- low-density non-crystalline InGaZnO4 (mass density 4.75 g/cm³), In atom (bonded to 5 O; 3.48 Å from the defect) at interstitial H (charge -1; as H on metal; nearest metals In at 1.8 Å, Ga at 2.7 Å, Zn at 2.8 Å, Ga at 3.1 Å and In at 3.3 Å): LAK on r2SCAN geometries (remark: such values missed their lab check, which had only other elements; a learned potential made the glass; usually not the lowest form at this charge) quadrupole coupling C_Q of ¹¹⁵In 248 MHz
- Ir(111), with a quarter layer of O in fcc hollows (2×2), after adsorbing 7.9 Cl per nm², reaction HCl(g) → Cl(surface) + 1/2 H2(g), 1.02 nm^2 surface supercell: RPBE//r2SCAN+rVV10 (remark: r2SCAN+rVV10 missed its lab check) mean reaction energy (from zero up to this coverage) 0.34 eV
- α-cristobalite SiO2(101) with 4.9 single silanols per nm², etch step (*O)3SiF + HF(g) → (*O)2SiF2 + *OH (HF breaking the Si-O back bond, with a neighbouring group of the surface as the proton's relay), 1.63 nm² cell: ωB97M-V//r2SCAN+rVV10 with a CCSD(T) cluster correction (remark: not checked against measurements) adsorption energy before reaction (negative if bound) -0.59 eV, reaction energy (from the separated reactants to the product) 0.31 eV
- amorphous indium gallium zinc oxide with an atomic ratio of In:Ga:Zn = 1:2:1, O atom (bonded to 1 In, 2 Ga and 1 Zn at 1.85 to 2.44 Å), defect-free quenched configuration #2: r²SCAN (remark: such values missed their lab check; a learned potential made the glass) quadrupole coupling C_Q of ¹⁷O -3.30 MHz, field-gradient asymmetry η 0.65
- gas-phase dissociative ionization e⁻ + InMe2F → InMeF⁺ + CH3 + 2 e⁻: r2SCAN-D4//ωB97X-D3(BJ) (remark: not checked against measurements) thermochemical threshold energy at 0 K 9.63 eV
- the third intermediate in the aqueous cleavage of the Si-N bond of SiF3-NHSiH3 (a cluster model of silicon nitride) by OH⁻ with N(CH3)4⁺, 3 further explicit waters, etchant at 1 mol/L, its parts already together, associative path; at this point: adduct: ωB97M-V/SMD//B3LYP-D4 Si-N Wiberg bond order (bond to the leaving group) 0.34, intrinsic atomic orbital charge on the central Si 1.95 e, intrinsic atomic orbital charge on the leaving N -0.95 e, Si-O Wiberg bond order (new bond) 0.96
- Si(100)-(2×1), with one OH and one H on each dimer, and every OH on the same side of the row, S atom (in F4S, which has no bond to the surface; bonded to 4 F) of reacted SF6 (split into F4S (with no bond to the surface) and 2 × F (on Si)), coverage 0.85 per nm²: r2SCAN on r2SCAN+rVV10 geometries (remark: other products may be lower; less sure, as electrons probably drifted into a level that the hole pulls down; a charge-transfer final state, so the main line may lie higher) Bader charge of S (with the core hole, counting its charge) 2.03 e, adsorbate's gain of Bader electrons with the core hole (which overstates the charge transfer) 0.63
- rhombohedral GeTe, Er on Ge's site: r2SCAN+rVV10 with HSE06 band edges + a hydrogenic model with r2SCAN's band mass (remark: spin-orbit coupling matters here, and is left out; this method missed its lab check; 4f levels left out) transition level above valence band (+1/0) 0.72 eV, transition level below conduction band (+1/0) 0.00 eV
- amorphous indium gallium zinc oxide with an atomic ratio of In:Ga:Zn = 1:1:2, O atom (bonded to 1 In, 1 Ga and 1 Zn; 2.83 Å from the defect) at an O vacancy holding two H (charge 0; as two H on metals; the missing O was bonded to 1 In, 1 Ga and 2 Zn; nearest metals In at 1.9 Å, Zn at 2.4 Å, Zn at 2.4 Å, Ga at 2.7 Å and Zn at 3.4 Å): LAK on r2SCAN geometries (remark: such values missed their lab check; a learned potential made the glass; includes a lasting rearrangement of the glass) quadrupole coupling C_Q of ¹⁷O 4.58 MHz
- short-circuited metal-insulator-metal stack (metal: Al(111), insulator: wurtzite Al0.67Sc0.33N(0001)), 8 cation planes thick, ordered alloy with zigzag chains of the rarer cation, fcc Al strained to fit the film, abrupt single-domain model, with 1 N added for each outermost cation at its top interface, at the bottom electrode: LDA on r2SCAN+rVV10 geometries (remark: the same calculation in r2SCAN+rVV10 missed its lab check; an electrode reconstructed; a band edge is near the Fermi level in r2SCAN+rVV10, so carriers may spill into the film; includes any change in the interface's bonding) change in the electron barrier on polarization switching (pointing away from the electrode minus toward it) -0.22 eV
- TS for inward diffusion of O at Cu(110), O coverage 1.8 atoms/nm², between the most stable subsurface sites at depths of up to 2.15 Å and 2.15–4.3 Å: rev-vdW-DF2 height of O above the clean surface's top atoms -3.44 Å, distance from O to the nearest Cu 1.88 Å, Bader charge of O -1.02 e
- the reaction Al(CH3CH(CH2)CH3)Cl2* → AlCl2* + CH3CH(CH2)CH3* on Al-terminated RuAl(100): harmonic transition-state theory on optB88-vdW//rev-vdW-DF2 (remark: the same calculation in rev-vdW-DF2 missed its lab check on barriers) log10 of the forward rate constant in s⁻¹ (200 °C) 1.6, log10 of the forward rate constant in s⁻¹ (300 °C) 3.7, log10 of the forward rate constant in s⁻¹ (400 °C) 5.1, log10 of the backward rate constant in s⁻¹ (300 °C, per site at unit coverages) 8.6, log10 of the reaction probability per collision from the gas (300 °C) 0.0
- Si substituting for Al at the coincidence interface of Al3Sc(111) with Ti-terminated TiN(111), one solute atom per 0.87 nm², matched at 1:4 surface cells, rotated by 0°, TiN strained by -3.4% and -3.4%: r²SCAN (remark: not checked against measurements; an idealized interface, with no sites tried inside the TiN; the conductor would break within itself first) free-surface segregation energy from a substitutional site in bulk Al3Sc (negative if bound) (solute on the TiN fracture surface) 0.41 eV
- an O vacancy near the interface of amorphous Al2O3 on amorphous InGaZn4O7, 1.0 Å into the amorphous InGaZn4O7 from interface 1, total charge +2, reaction: H in the O vacancy + H on a nearby anion → the vacancy + H2: HSE06 + transition-state theory with a kT/h prefactor (remark: one path at one site in one model; not checked against measurements) log10 of the zero-point-corrected forward rate per second (at 125 °C) 3.0, log10 of the zero-point-corrected forward rate per second (at 400 °C) 7.3, log10 of the zero-point-corrected reverse rate per second (at 125 °C) 4.9, log10 of the zero-point-corrected reverse rate per second (at 400 °C) 8.4
- the gas-phase dissociative electron attachment e⁻ + CF3CH2OH → CF3 + CH2OH⁻, parent molecule: 2,2,2-trifluoroethanol: PBE0-D3(BJ)//ωB97X-D3(BJ) (remark: not checked against measurements) thermochemical threshold energy at 0 K 4.29 eV
- polar orthorhombic (Pca21) HfO2 with Y on 3.12% of the cation sites, Gd on 3.12% of the cation sites and compensating vacancies on 1.56% of the O sites, stress-free, one quasi-random Hf30YGdO63 cell: r²SCAN (remark: not checked against measurements) mean optical permittivity 4.65